Computed values

We ran r²SCAN on a near-interface Ga dangling bond backed by three N, SiO2 on the polar faces of Al0.25Ga0.75N (0.6 Å into the Al0.25Ga0.75N from interface 1, the metal face, (0001), of Al0.25Ga0.75N against SiO2, total charge 0, reaction: among the atoms of Ga• + H2S, a step that breaks Ga-O and S-H and forms Al-S, Ga-O and O-H) (remark: one path at one site in one model; a more direct path may be much lower; only H's modes are counted; not checked against measurements) and found that its ZPE correction to the forward barrier (H) is -0.151 eV, its ΔE_ZPE‡ (forward, D) is -0.106 eV, its zero-point contribution to the barrier of the back reaction with hydrogen is -0.221 eV, its ZPE correction to the reverse activation energy (D) is -0.156 eV, its change in reaction energy due to zero-point energy, for hydrogen is 0.070 eV and its zero-point energy contribution to ΔE of reaction, with deuterium is 0.050 eV.
We ran rev-vdW-DF2 on the reaction Ru(dmbd)(CO)3* → Ru(CH3C(CH2)C(CH2)CH2)(CO)3* + H* on Al-terminated RuAl(100) precovered with 14.9 Al per nm² (1.61 nm² cell, dmbd: 2,3-dimethylbutadiene) (remark: the barrier may be far too high, as the path may not begin at the reactant's lowest pose; the layer is metastable; DFT didn't follow the whole path) and found that its zero-point energy correction to the forward activation energy is -0.17 eV.
When the arsenic dangling bond backed by one indium and two gallium atoms in the vicinity of the Al2O3/In0.5Ga0.5As(110) interface (1.1 Å into the In0.5Ga0.5As from interface 2, the lower (110) face of In0.5Ga0.5As against Al2O3, total charge 0, reaction: As-H + H2O → As-OH + H2) is calculated with r²SCAN (remark: one path at one site in one model; an end point may not be fully relaxed; more than one step, with one saddle converged; the path dips below its start; r2SCAN's zero-point terms may not suit the hybrids; only H's modes are counted; not checked against measurements), the ZPE correction to the forward barrier (H) is -0.154 eV, the ΔE_ZPE‡ (forward, D) is -0.109 eV, the zero-point contribution to the barrier of the back reaction with hydrogen is -0.005 eV, the ZPE correction to the reverse activation energy (D) is -0.003 eV, the change in reaction energy due to zero-point energy, for hydrogen is -0.149 eV and the zero-point energy contribution to ΔE of reaction, with deuterium is -0.105 eV.
We ran r²SCAN on a Ga dangling bond (backed by three As) near the interface of HfO2 on GaAs(110) (1.0 Å into the GaAs from interface 1, the upper (110) face of GaAs against HfO2, total charge +1, reaction: Ga-H + H on an anion → bare Ga + H2) (remark: one path at one site in one model; the reactants have a lower arrangement; only H's modes are counted; not checked against measurements) and found that its ZPE correction to the forward barrier (H) is -0.143 eV, its ΔE_ZPE‡ (forward, D) is -0.101 eV, its zero-point contribution to the barrier of the back reaction with hydrogen is -0.040 eV, its ZPE correction to the reverse activation energy (D) is -0.028 eV, its change in reaction energy due to zero-point energy, for hydrogen is -0.103 eV and its zero-point energy contribution to ΔE of reaction, with deuterium is -0.073 eV.
When an O dangling bond with three Hf back bonds close to the interface of amorphous HfO2 on monolayer WS2 (1.8 Å into the amorphous HfO2 from interface 1, total charge 0, reaction: O-H → bare O + H on a nearby anion) is calculated with r2SCAN+rVV10 (remark: one path at one site in one model; only H's modes are counted; not checked against measurements), the ZPE correction to the forward barrier (H) is -0.140 eV, the ΔE_ZPE‡ (forward, D) is -0.099 eV, the zero-point contribution to the barrier of the back reaction with hydrogen is -0.130 eV, the ZPE correction to the reverse activation energy (D) is -0.092 eV, the change in reaction energy due to zero-point energy, for hydrogen is -0.010 eV and the zero-point energy contribution to ΔE of reaction, with deuterium is -0.007 eV.
When a Si dangling bond (three C back-bonds) near the nitrided SiO2/4H-SiC(0001) and (000-1) interfaces (0.7 Å into the 4H-SiC from interface 1, the Si face, (0001), of 4H-SiC against nitrided SiO2, total charge -1, reaction: Si-H → bare Si + H in a nearby bond) is calculated with r²SCAN (remark: one path at one site in one model; more than one step, with one saddle converged; only H's modes are counted; the same calculation in HSE06 missed its lab check), the ZPE correction to the forward barrier (H) is -0.075 eV, the ΔE_ZPE‡ (forward, D) is -0.053 eV, the zero-point contribution to the barrier of the back reaction with hydrogen is -0.057 eV, the ZPE correction to the reverse activation energy (D) is -0.040 eV, the change in reaction energy due to zero-point energy, for hydrogen is -0.017 eV and the zero-point energy contribution to ΔE of reaction, with deuterium is -0.012 eV.
We ran r²SCAN on an N vacancy near the interface of Si3N4 on polar Al0.25Ga0.75N surfaces (5.3 Å into the amorphous Si3N4 from interface 2, the N face, (000-1), of Al0.25Ga0.75N against Si3N4, total charge +2, reaction: H in the N vacancy → the vacancy + H on a nearby anion) (remark: one path at one site in one model; a route with other bond changes is lower; the products have a lower arrangement; only H's modes are counted; not checked against measurements) and found that its ZPE correction to the forward barrier (H) is -0.075 eV, its ΔE_ZPE‡ (forward, D) is -0.053 eV, its zero-point contribution to the barrier of the back reaction with hydrogen is -0.179 eV, its ZPE correction to the reverse activation energy (D) is -0.127 eV, its change in reaction energy due to zero-point energy, for hydrogen is 0.105 eV and its zero-point energy contribution to ΔE of reaction, with deuterium is 0.074 eV.
When a dangling bond on an In atom bonded to two P and one O, close to the interface of In-terminated InP(001) with Al2O3 (0.4 Å into the InP from interface 2, the lower cation-terminated (001) face of InP against Al2O3, total charge +1, reaction: In-H + H in a bond of the channel → bare In + H2) is calculated with r²SCAN (remark: one path at one site in one model; the bonds that change differ from those named; the reactants have a lower arrangement; only H's modes are counted; not checked against measurements), the ZPE correction to the forward barrier (H) is -0.110 eV, the ΔE_ZPE‡ (forward, D) is -0.078 eV, the zero-point contribution to the barrier of the back reaction with hydrogen is -0.115 eV, the ZPE correction to the reverse activation energy (D) is -0.082 eV, the change in reaction energy due to zero-point energy, for hydrogen is 0.005 eV and the zero-point energy contribution to ΔE of reaction, with deuterium is 0.004 eV.
We ran r²SCAN on a germanium dangling bond back-bonded to three germanium atoms near the interface of HfO2 with Ge(001) (0.6 Å into the Ge from interface 1, the upper (001) face of Ge against HfO2, total charge +1, reaction: Ge-H → bare Ge + H in a nearby bond) (remark: one path at one site in one model; a route with other bond changes is lower; an end point may not be fully relaxed; more than one step, with one saddle converged; the path dips below its start; only H's modes are counted; not checked against measurements) and found that its ZPE correction to the forward barrier (H) is -0.085 eV, its ΔE_ZPE‡ (forward, D) is -0.060 eV, its zero-point contribution to the barrier of the back reaction with hydrogen is -0.065 eV, its ZPE correction to the reverse activation energy (D) is -0.046 eV, its change in reaction energy due to zero-point energy, for hydrogen is -0.021 eV and its zero-point energy contribution to ΔE of reaction, with deuterium is -0.015 eV.
When V_O defect in the interface region of a-La2O3 on a-SiO2 (1.2 Å into the amorphous SiO2 from interface 1, total charge 0, reaction: Si-Si + HF → Si-F + H-Si) is calculated with r²SCAN (remark: one path at one site in one model; may include a change elsewhere in the stack; the products have a lower arrangement; only H's modes are counted; not checked against measurements), the ZPE correction to the forward barrier (H) is -0.143 eV, the ΔE_ZPE‡ (forward, D) is -0.101 eV, the zero-point contribution to the barrier of the back reaction with hydrogen is -0.106 eV, the ZPE correction to the reverse activation energy (D) is -0.075 eV, the change in reaction energy due to zero-point energy, for hydrogen is -0.037 eV and the zero-point energy contribution to ΔE of reaction, with deuterium is -0.026 eV.
When oxygen vacancy near the a-HfO2/a-SiO2 interface (model 2) (1.2 Å into the amorphous SiO2 from interface 1, total charge 0, reaction: Si-Si + H2 → Si-H + H-Si) is calculated with r²SCAN (remark: one path at one site in one model; an end point may not be fully relaxed; may include a change elsewhere in the stack; the products have a lower arrangement; only H's modes are counted; not checked against measurements), the ZPE correction to the forward barrier (H) is 0.083 eV, the ΔE_ZPE‡ (forward, D) is 0.059 eV, the zero-point contribution to the barrier of the back reaction with hydrogen is -0.101 eV, the ZPE correction to the reverse activation energy (D) is -0.071 eV, the change in reaction energy due to zero-point energy, for hydrogen is 0.184 eV and the zero-point energy contribution to ΔE of reaction, with deuterium is 0.130 eV.
When an Hf2=O• dangling bond near the a-HfO2/1L MoS2 interface (1.5 Å into the amorphous HfO2 from interface 2, total charge 0, reaction: O-H + H′2 → O-H′ + HH′) is calculated with r2SCAN+rVV10 (remark: one path at one site in one model; may include a change elsewhere in the stack; only H's modes are counted; not checked against measurements), the ZPE correction to the forward barrier (H) is -0.083 eV, the ΔE_ZPE‡ (forward, D) is -0.058 eV, the zero-point contribution to the barrier of the back reaction with hydrogen is -0.089 eV, the ZPE correction to the reverse activation energy (D) is -0.063 eV, the change in reaction energy due to zero-point energy, for hydrogen is 0.006 eV and the zero-point energy contribution to ΔE of reaction, with deuterium is 0.005 eV.